DFT results

- Si(001)-(2×1) with all other surface sites capped by H, reaction SiH4(g) → SiH3* + H* (dissociative adsorption) at neighbouring atoms of two dimers in one row (bare Si and bare Si), 2.36 nm² cell: RPBE//r2SCAN+rVV10 (remark: not checked against measurements) adsorption energy prior to reaction, negative for binding 0.11 eV, E(product) − E(separated reactants) -2.08 eV
- low-cristobalite SiO$_2$(101) surface with 4.9 F per 100 Å², etch step (*O)2SiF2 + CHF3(g) → (*O)SiF3 + *OCHF2 (CHF3 breaking the Si-O back bond; once the site has reacted with 1 HF), 1.63 nm² cell: RPBE//r2SCAN+rVV10 (remark: not checked against measurements) pre-reaction adsorption energy (negative = favorable) 0.17 eV, energy change on forming the product from the separated reactants 0.88 eV, ΔE$_{rxn}$ (separated reactants → product, best site found) 0.65 eV
- Si$_{0.5}$Ge$_{0.5}$(100)(2×1) with one H per dimer atom, etch step (*Ge)2(*SiH)GeH + HCl(g) → (*Ge)(*SiH)GeHCl + *GeH (HCl breaking the Ge-Ge back bond), 1.22 nm² cell: RPBE//r2SCAN+rVV10 (remark: not checked against measurements; one random arrangement of the alloy) pre-reaction adsorption energy, negative for a bound state 0.14 eV, energy of the product relative to the separated reactants 0.46 eV
- β-phase Si$_3$N$_4$(0001) with surface group densities of 6.0 nm⁻² (NH$_2$) and 6.0 nm⁻² (NH), reaction N-SiCl3* + NH3 → N-SiCl2(NH2)* + HCl (co-reactant's ligand exchange; following N-H* + SiCl4 → N-SiCl3* + HCl; the grafted Si is bonded to one NH of the surface), 1.50 nm² cell: rev-vdW-DF2//r2SCAN+rVV10 (remark: not checked against measurements) adsorption energy prior to reaction, negative for binding -0.28 eV, energy of reaction between isolated reactants and isolated products 0.28 eV, reaction energy ΔE, separated reactants → adsorbed products (before desorption) -0.76 eV, E$_{des}$ of the gaseous product 1.05 eV
- InAs(110) clean surface, reaction Hf(NMe2)4 → Hf(NMe2)3* + NMe2* (dissociative adsorption), 1.57 nm² cell: HSE06-D3(BJ)//r2SCAN+rVV10 (remark: not checked against measurements) adsorption energy prior to reaction, negative for binding -2.09 eV, reaction energy ΔE, separated reactants → product, at the most favorable site found -1.33 eV
- bare TiO$_2$ anatase (101), etch step CCl4(g) → CCl3 (near the surface, with no covalent bond to it) + Cl (on 1 Ti), where the CCl3 is held as a cation (CCl4 breaking its C-Cl bond), 1.16 nm² cell: RPBE//r2SCAN+rVV10 (remark: not checked against measurements) pre-reaction adsorption energy, negative for a bound state 0.37 eV, energy of the product relative to the separated reactants 1.52 eV
- bare monoclinic HfO2(-111), etch step COF2(g) → COF (on 1 Hf and 1 O) + F (on 1 Hf) (COF2 breaking its C-F bond), 1.31 nm² cell: RPBE//r2SCAN+rVV10 (remark: not checked against measurements) pre-reaction adsorption energy, negative for a bound state 0.03 eV, energy of the product relative to the separated reactants -1.79 eV
- bare α-Al2O3(0001), etch step Br2(g) → Br (on 1 Al) + Br (on 1 O) (Br2 breaking its Br-Br bond), 1.37 nm² cell: HSE06-D3(BJ)//r2SCAN+rVV10 (remark: not checked against measurements) pre-reaction adsorption energy (negative = favorable) -0.74 eV, energy change on forming the product from the separated reactants -0.70 eV
- H-covered diamond(111), reaction CH3(g) + H* → CH4(g) (abstraction by a radical) at a surface C atom, 0.88 nm² cell: HSE06-D3(BJ)//r2SCAN+rVV10 (remark: not checked against measurements) adsorption energy prior to reaction, negative for binding -0.13 eV, energy of reaction between isolated reactants and isolated products -0.29 eV, reaction energy ΔE, separated reactants → adsorbed products (before desorption) -0.45 eV, E$_{des}$ of the gaseous product 0.16 eV
- 4H-SiC (000$\bar{1}$) surface with the remaining sites H-covered, reaction SiCl2(g) + CH3* → CH2(SiHCl2)* (insertion in a surface bond) at a surface C atom, a neighbouring C bears H, 0.98 nm² cell: ωB97M-V//r2SCAN+rVV10 with a CCSD(T) cluster correction (remark: not checked against measurements) adsorption energy prior to reaction, negative for binding -0.28 eV, E(product) − E(separated reactants) -1.56 eV
- hydroxylated wurtzite ZnO(10-10), with 3.0 terminal OH, 3.0 bridging OH and 3.0 H2O per nm², reaction O-H* + Hf(NEtMe)4 → O-Hf(NEtMe)3* + HNEtMe (first ligand exchange), 1.34 nm² cell: HSE06-D3(BJ)//r2SCAN+rVV10 (remark: not checked against measurements) adsorption energy prior to reaction, negative for binding -1.40 eV, energy of reaction between isolated reactants and isolated products -1.88 eV, reaction energy at the most stable site found, from separated reactants to separated products -1.95 eV, reaction energy ΔE, separated reactants → adsorbed products (before desorption) -1.57 eV
- clean Ge(111) 2×2 surface with Ge adatoms, reaction AsH3(g) → AsH2* + H* (dissociative adsorption; AsH2 goes to the Ge adatom and H to the Ge rest atom) at an adatom and the nearest rest atom (bare Ge and bare Ge), 1.66 nm² cell: r2SCAN+rVV10 (remark: not checked against measurements) adsorption energy prior to reaction, negative for binding -0.28 eV, E(product) − E(separated reactants) -1.14 eV
- clean Si0.75Ge0.25(001)-2×1, strained to the lattice of Si (−1.0%), reaction SiH3CH3(g) → SiH2CH3* + H* (dissociative adsorption; SiH2CH3 goes to the Ge atom and H to the Si atom) at the two atoms of one dimer (bare Si and bare Ge), 2.36 nm² cell: r2SCAN+rVV10 (remark: not checked against measurements; one random arrangement of the alloy) adsorption energy prior to reaction, negative for binding -0.66 eV, E(product) − E(separated reactants) -1.99 eV
- CuCl(110), ligand transfer Cl* + H(Me2amd) → Me2amd* + HCl (Me2amd = N,N'-dimethylacetamidinate), which hands Me2amd to a top Cu atom (originally bonded to 3 Cl), 1.60 nm² cell: HSE06-D3(BJ)//r2SCAN+rVV10 (remark: not checked against measurements; the whole slab distorted, so it may not be the real surface) pre-reaction adsorption energy, negative for a bound state -1.33 eV, reaction energy before product desorption, relative to the separated reactants 0.41 eV, reaction energy with the surface in its lowest-energy configuration found, separated reactants to separated products 0.28 eV